## Rb4IrO4 (C2/m), neutral Rb vacancy (4-fold site), 36-atom cell
hybrid DFT (HSE06) results
remark: doubtful
computed largest gap near E_F: 0.927 eV

## orthorhombic GePt₃Si₂Ti₃ (Imm2, no. 44), neutral titanium vacancy (VTi) (site 2 of 2), 36-atom supercell
r2SCAN+rVV10 results
computed largest gap near E_F: 0.365 eV
computed HOMO-LUMO energy gap ΔE_HL: 0.000 eV

## triclinic HfO₁₀Y₄Zr (P1̄, no. 2)
HISS results
computed largest gap near E_F: 6.920 eV
computed HOMO-LUMO energy gap ΔE_HL: 6.920 eV

## orthorhombic O₂Se (Pmc2₁, no. 26)
QSGW results
computed largest gap near E_F: 6.221 eV
computed HOMO-LUMO energy gap ΔE_HL: 6.221 eV

## orthorhombic InS
DD-RSH-CAM results
remark: doubtful: the k-points may have missed a band edge, or a crossing of bands
computed largest gap near E_F: 1.911 eV
computed HOMO-LUMO energy gap ΔE_HL: 1.911 eV
experiment: band gap = 1.9 eV (orthorhombic)

## monoclinic I₂O₄Pb₃Te (C2, no. 5), neutral lead vacancy (VPb) (site 3 of 3), 30-atom supercell
hybrid DFT (HSE06) results
computed largest gap near E_F: 2.712 eV
computed HOMO-LUMO energy gap ΔE_HL: 0.000 eV

## Y2CI2, Hf substituting for Y in a sheet, 1 in 14
vdW-DF2 results
computed largest gap near E_F: 0.631 eV
computed HOMO-LUMO energy gap ΔE_HL: 0.000 eV

## Sr3As2 (P-3m1)
DFT (PBEsol) results
computed largest gap near E_F: 0.541 eV
computed HOMO-LUMO energy gap ΔE_HL: 0.541 eV